Computed values

Q: What does PBE+D3 give for the neutral Se vacancy (V$_\text{Se}$) (next to 3 Ga) in ordered In$_{0.5}$Ga$_{0.5}$S$_{0.5}$Se$_{0.5}$ [No. 156] (32-atom cell, from the pure elements) (remark: doubtful: it includes the strain energy of another functional's geometry)?
A: The formation energy is 2.92 eV.

Task: estimate the DFT-HSE06 result for a sheet of GeSb2Se2Te2 [R3m] (1 layer) (remark: doubtful: the step to a band edge, which was taken from another method's bands, may not hold here).
Answer: ionization potential 5.26 eV

Task: estimate the PW91 result for the (010) facet of Mg$_{2}$ZnSi$_{3}$N$_{6}$ [No. 8] (4.6 Å film) (remark: doubtful: it includes the strain energy of another functional's geometry).
Answer: surface energy 1.33 J/m2

Q: What does PBE+D3(BJ) give for a Mg-on-Bi substitution (Mg$_\text{Bi}$) (next to 1 Se and 5 Te) in BiSbSeTe$_{2}$ [No. 1] (1 in 6)?
A: The lattice constant a is 4.210 Å, the lattice constant b is 7.298 Å, the lattice constant c is 10.20 Å, the mean distance from the doped site to its 6 nearest neighbours is 2.941 Å and the change in volume per atom is -2.154 %.

Q: What does DFT-PBEsol give for the (100) facet of Zr$_{4}$CAs$_{4}$ [No. 139] (9.3 Å film)?
A: The electron affinity is 4.20 eV.

Task: estimate the MACE-MPA-0 (machine-learned potential) result for Ge substituting for Al (site 1 of 2) in Ga3AlSb4 [Pm] (1 in 4).
Answer: substitution energy 0.78 eV

Task: estimate the DFT-r2SCAN result for the (110) facet of SnHfO$_{4}$ [No. 109] (7.3 Å film).
Answer: electron affinity 5.14 eV

Task: estimate the DFT-r2SCAN result for ordered Sn$_{0.5}$Ge$_{0.5}$S$_{0.5}$Te$_{0.5}$ [No. 8] (remark: doubtful: it includes the strain energy of another functional's geometry).
Answer: formation energy -0.20 eV/atom

Task: estimate the PET-MAD-S 1.6 (machine-learned potential) result for the (001) facet of pyrite-type platinum diantimonide (9.7 Å film).
Answer: surface energy 0.91 J/m2

Q: What does DFT-PBE give for the (110) facet of ordered Sc$_{0.5}$In$_{0.5}$N [No. 123] (6.8 Å film)?
A: The work function is 3.88 eV.

Q: What does DFT-r2SCAN give for an isolated sheet of B$_{3}$P$_{2}$N [No. 63] (2 layers)?
A: The ionization potential is 4.60 eV.

Task: estimate the DFT (LDA) result for HfWN2 [P-6m2].
Answer: density of states within about 0.2 eV of the Fermi level 0.413 states/eV per atom and mean Fermi velocity 5.895 10⁵ m/s

Q: What does HSE03 give for half-Heusler ZrCoSb?
A: The calculated band gap is 1.41 eV.

Q: What does PBE+D3 give for ordered HgAl$_{0.5}$In$_{1.5}$Se$_{4}$ [No. 5] (remark: doubtful: it includes the strain energy of another functional's geometry)?
A: The formation energy is -0.53 eV/atom.

Q: What does PW91 give for the (11$\bar{2}$0) facet of InAu$_{2}$Bi [No. 187] (8.8 Å film) (remark: doubtful: it includes the strain energy of another functional's geometry)?
A: The surface energy is 0.52 J/m2.

Q: What does PW91 give for the (11$\bar{2}$0) facet of Li$_{2}$TaSbO$_{6}$ [No. 148] (7.8 Å film)?
A: The electron affinity is 5.15 eV.

Q: What does DFT-r2SCAN give for the (110) facet of FeCoNi$_{2}$ [No. 25] (4.1 Å film) (remark: doubtful: it includes the strain energy of another functional's geometry)?
A: The surface energy is 2.09 J/m2.

Q: What does DFT (LDA) give for an isolated sheet of H$_{4}$FeMnO$_{4}$ [No. 10] (2 layers) (remark: not the ground state)?
A: The largest spin moment on one atom is 4.149 μB.

Q: What does DFT-PBE give for a neutral N vacancy (site 1 of 8) in SnGe3Si2N8 [Pm] (28-atom cell) (remark: doubtful)?
A: The net spin moment of the cell is 0.207 μB and the largest spin moment on one atom is 0.036 μB.

Q: What does DFT-PBEsol give for Ta$_{3}$V$_{2}$C$_{5}$ [No. 71]?
A: The lattice constant a is 3.064 Å, the lattice constant b is 4.344 Å, the lattice constant c is 15.30 Å, the density is 11.50 g/cm³, the mean distance to the nearest neighbour is 2.150 Å and the shortest distance between two atoms is 2.140 Å.

Q: What does vdW-DF-cx give for the (111) facet of L12 Ni$_{3}$Fe (4.1 Å film) (remark: doubtful: it includes the strain energy of another functional's geometry)?
A: The surface energy is 2.76 J/m2.

Task: estimate the DFT-PBEsol result for the (010) facet of brookite titanium(IV) oxide [No. 61] (9.3 Å film).
Answer: electron affinity 5.15 eV
When TiO2 (phase not stated) is measured, the electron affinity is 4.1 eV.

Task: estimate the HSE06@PBE result for ordered Ge$_{0.5}$Si$_{0.5}$O$_{2}$ [No. 5].
Answer: calculated band gap 6.18 eV

Q: What does DFT-PBEsol give for the neutral W vacancy (V$_\text{W}$) in a sheet of WTe$_{2}$ (tungsten(IV) telluride) (36-atom cell)?
A: The work function is 4.40 eV.